Simulation summary

| Crystal | Space group | System | Method | Remark | Energy of formation [eV] | experimental value |
|---|---|---|---|---|---|---|
| Mo7W | Im-3m | neutral Mo vacancy (next to 8 Mo), 32-atom cell, Mo-rich | PET-OMat-S (machine-learned potential) | - | 2.97 | - |
| SnSi5C6 | P3m1, No. 156 | neutral vacancy on the C sublattice (site 3 of 6), 48-atom simulation cell, with respect to the elemental phases | r2SCAN+rVV10 | doubtful: it includes the strain energy of another functional's geometry | 4.48 | - |
| NbMoS2Se2 | P3m1 | neutral S vacancy (next to 3 Mo), 24-atom cell, from the pure elements | PBE+D3(BJ) | - | 3.64 | - |
| shandite-type In2Co3S2 | - | neutral In-on-Co antisite, 28-atom simulation cell, with respect to the elemental phases | PBEsol | - | 1.73 | - |
| ZrMg2O4 | Imma, No. 74 | neutral vacancy on the Zr sublattice, 28-atom simulation cell, with respect to the elemental phases | r2SCAN | doubtful: it includes the strain energy of another functional's geometry | 16.06 | - |
| ordered Hf0.5Zr0.25Ti0.25O2 | Pm, No. 6 | neutral vacancy on the O sublattice (next to 3 Hf and 1 Zr), 24-atom simulation cell, with respect to the elemental phases | RPBE | doubtful: it includes the strain energy of another functional's geometry | 5.60 | - |
| Zn2MgO3 | Cm, No. 8 | neutral vacancy on the Zn sublattice (site 1 of 4), 36-atom simulation cell, with respect to the elemental phases | MACE-MPA-0+D3(BJ) (machine-learned potential) | - | 4.40 | - |
| fcc Ir | Fm-3m | neutral Ir vacancy, 27-atom cell, from the pure elements | TPSS | doubtful: it includes the strain energy of another functional's geometry | 2.54 | Ir (Fm-3m): vacancy formation energy 1.97 eV |